Simulation summary

triclinic CdHg2S3 (P1)
functional: rVV10
mean interatomic distance between cadmium and its 2 nearest neighbouring atoms: 2.543 angstrom